Calculated properties

Y,H-codoped polar orthorhombic Hf0.5Zr0.5O2 (Pca2₁) with Y on 3.12% of cation sites and H on 1.56% of anion sites, no applied stress, one SQS realization with cell contents Zr16Hf15YO63H | r2SCAN+rVV10 | tr(ε^S)/3 (static, relative): 22.9 | ε_a at fixed strain (static, long axis): 19.9 | ε_22^S (static): 24.4 | clamped static relative permittivity along the polar axis c: 24.3
rutile-phase TiO2 containing 2 Al in place of Ti and 1 vacant O site per 8 formula units, lowest-energy arrangement considered, -2% biaxial epitaxial strain, (110) film, space group Cm, ideal rutile axes ordered a ≤ b, single-domain state at 0 K with strain held fixed | DFT-LDA (remark: the same calculation in r2SCAN+rVV10 missed its lab check; undoped rutile TiO2 comes out much too soft) | directionally averaged static relative permittivity ε_r: 27.1 | static ε_r perpendicular to the film surface: 25.0 | static dielectric constant along a: 22.7 | static dielectric tensor component ε_bb: 22.7 | static dielectric tensor component ε_cc: 35.9
(Al,Ge):Hf0.5Zr0.5O2, tetragonal P42/nmc, 12.5% Al plus 6.25% Ge cation-site substitution with compensating vacancies on 3.12% of O sites, no applied stress, one SQS realization with cell contents Hf13Zr13Al4Ge2O62 | r2SCAN meta-GGA (remark: the same calculation in r2SCAN+rVV10 missed its lab check; the tetragonal cell is distorted, and is tetragonal only on average) | tr(ε^S)/3 (static, relative): 25.4 | smallest principal value of ε_r^S (static): 19.8 | intermediate principal static dielectric constant (strain-clamped): 25.0 | highest principal component of the static clamped-strain permittivity: 31.4
Hf0.5Zr0.5O2 in the tetragonal P42/nmc structure with Nb replacing 6.25% of the cations and N replacing 3.12% of the anions, no applied stress, one SQS realization with cell contents Hf15Zr15Nb2O62N2 | r2SCAN meta-GGA (remark: the same calculation in r2SCAN+rVV10 missed its lab check; the tetragonal cell is distorted, and is tetragonal only on average; functionals disagree widely) | tr(ε^S)/3 (static, relative): 40.5 | smallest principal value of ε_r^S (static): 18.9 | intermediate principal static dielectric constant (strain-clamped): 47.4 | highest principal component of the static clamped-strain permittivity: 55.3
polar orthorhombic (Pca21) HfO2 with Al on 6.25% of the cation sites and Nb on 6.25% of the cation sites, film orientation (001), 0% biaxial strain, Hf28Al2Nb2O64 simulation cell, one quasi-random structure | GGA-PBEsol (remark: not checked against measurements) | tr(ε^S)/3 (static, relative): 23.5 | ε_zz^S (static, z along the film normal): 24.4 | one third of the trace of the optical dielectric tensor: 5.19 | ε_a at fixed strain (static, long axis): 20.1 | ε_22^S (static): 25.9 | clamped static relative permittivity along the polar axis c: 24.4
Sn-doped polar orthorhombic (Pca2_1) HfO2 with Sn on 6.25% of the cation sites and uncompensated vacancies on 1.56% of the O sites, no applied stress, one SQS realization with cell contents Hf30Sn2O63 | HSE06 hybrid DFT (remark: not checked against measurements) | tr(ε^S)/3 (static, relative): 21.5 | one third of the trace of the optical dielectric tensor: 4.50 | ε_a at fixed strain (static, long axis): 18.9 | ε_22^S (static): 22.8 | clamped static relative permittivity along the polar axis c: 22.9
monoclinic (P21/c) Hf0.5Zr0.5O2, clamped to the polar phase's (011) plane at +2% biaxial strain, in its own lowest orientation, one quasi-random Hf16Zr16O64 cell | GGA-PBEsol (remark: not checked against measurements) | tr(ε^S)/3 (static, relative): 21.4 | static permittivity normal to the film (at fixed strain, with its long axis at about 45° to the film's normal, its twofold axis in the film's plane and the normal within its obtuse angle): 22.8 | one third of the trace of the optical dielectric tensor: 5.37 | smallest principal value of ε_r^S (static): 18.7 | intermediate principal static dielectric constant (strain-clamped): 22.2 | highest principal component of the static clamped-strain permittivity: 23.3
Y:Hf0.5Zr0.5O2, tetragonal P42/nmc, 6.25% cation-site substitution with 1.56% compensating and 1.56% additional uncompensated O-site vacancies, no applied stress, one SQS realization with cell contents Hf15Zr15Y2O62 | HSE06 hybrid DFT (remark: the same calculation in r2SCAN+rVV10 missed its lab check; functionals disagree widely) | tr(ε^S)/3 (static, relative): 46.6 | smallest principal value of ε_r^S (static): 21.1 | intermediate principal static dielectric constant (strain-clamped): 54.1 | highest principal component of the static clamped-strain permittivity: 64.7